Simulation summary

[DFT-r2SCAN] tetragonal Hg₂BaO₂Cl₂ (No. 127): rms thermal displacement of Ba atoms parallel to c at 298 K = 0.096 Å, u_rms,⊥c(Ba, 298 K) = 0.131 Å, rms thermal displacement of Hg atoms parallel to c at 298 K = 0.134 Å, u_rms,⊥c(Hg, 298 K) = 0.114 Å, rms thermal displacement of O atoms parallel to c at 298 K = 0.139 Å, u_rms,⊥c(O, 298 K) = 0.112 Å
[DFT-r2SCAN] orthorhombic TbAsSe (No. 62), calculated at 600 K (remark: metallic, and in good metals electrons carry most of the heat; the lattice part leaves out scattering by electrons, so may be too high): lattice contribution to the thermal conductivity along a within one grain of size 100 nm = 1.2 W/mK, b-axis lattice thermal conductivity of a single 100 nm grain = 3.2 W/mK, c-axis lattice thermal conductivity of a single 100 nm grain = 2.8 W/mK
[DFT-HSE06] Cu2InBS4 (I-4): high-frequency dielectric constant = 6.70, optical index n = 2.59, optical anisotropy Δn = 0.018, reflectance in the transparent region below the gap = 0.196, high-frequency polarizability α∞ = 21.9 Å³ per formula unit
[r2SCAN+rVV10] monoclinic NiPS₃ (No. 12): percent change in lattice parameter a per 1% change in volume = 0.13, percentage b-axis strain at 1% volumetric strain = 0.13, percentage lattice strain Δc/c at 1% volume dilatation = 0.70
[r2SCAN+rVV10] rhombohedral VAg₃SeS₃ (No. 160): rms vibrational amplitude of silver along a single axis at T = 298 K = 0.196 Å, rms vibrational amplitude of vanadium along a single axis at T = 298 K = 0.120 Å, rms vibrational amplitude of selenium along a single axis at T = 298 K = 0.160 Å, rms vibrational amplitude of sulfur along a single axis at T = 298 K = 0.155 Å
[r2SCAN+rVV10] triclinic C₃H₆LiO₇P (No. 2) (remark: without LO-TO splitting): top zone-centre optical mode = 3644 cm^-1
[DFT-r2SCAN] Mg2SnO4 (P4122), at 300 K: lattice thermal conductivity κL = 17 W/mK, monoisotopic lattice thermal conductivity = 18 W/mK, lattice thermal conductivity at a grain size of 100 nm = 6.9 W/mK, phonon thermal diffusivity Dph = 6.4 mm²/s, CV per unit volume = 2.66 MJ/(m³ K), Cv-weighted anharmonic phonon linewidth as % of frequency = 0.90
[r2SCAN+U] trigonal FeLaTeO₆ (No. 163): computed minimum direct band gap = 2.79 eV, computed SOC-corrected band gap = 2.73 eV